r2SCAN+SOC gives a V_In^× center (site 3 of 6) in In6P2As3Sb in P1 (24-atom simulation cell, with respect to the elemental phases) (remark: doubtful: it includes the strain energy of another functional's geometry) an energy of formation of 2.68 eV.
MS-B86bl predicts that SrIrZn2 in R-3m has a calculated VBM–CBM gap of 0.00 eV.
GGA-PBEsol gives the (100) facet of Cs2RuO2Cl4 in I4/mmm (thickness t = 3.6 Å) a surface energy γ of 0.14 J m-2.
HSE gives the (110) facet of Ca3PbH2 in Cmcm (thickness t = 6.9 Å) a calculated VBM–CBM gap of 0.00 eV.
mTASK gives the (101) surface of Rb2PdI6 in I4/m (12.7 Å film) an ionisation energy of 5.80 eV.
HISS predicts that the (111) facet of Rb2MnI6 in Fm-3m (thickness t = 6.4 Å) has a calculated VBM–CBM gap of 0.52 eV.
r²SCAN predicts that Ca3Al2Ge4 in C2/m has a calculated VBM–CBM gap of 0.00 eV.
r²SCAN predicts that Sc2SnO2 in I4/mmm has a minimum optical phonon frequency ω_min at the Γ point (imaginary modes negative) of 59.22 cm^-1.
HSE predicts that the (110) facet of ordered W0.1Mo0.9 in P4/mmm (thickness t = 6.6 Å) (remark: doubtful: it includes the strain energy of another functional's geometry) has a surface energy γ of 3.40 J m-2.
r²SCAN predicts that CsPb2F5 in I4/mmm has a calculated width of the largest electronic gap close to EF of 4.168 eV and a calculated occupied-unoccupied gap of 4.168 eV.
r²SCAN predicts that YCu4P2 in P42/mnm has a cell parameter a of 7.212 Å, a lattice constant c of 3.777 Å, a mass density of 6.847 g cm⁻³, a ⟨dNN⟩ of 2.396 Å and a minimum distance between any two atoms of 2.316 Å.
HSE gives the (001) facet of PdAu6In2 in C2/m (thickness t = 8.0 Å) a vacuum work function of 4.92 eV.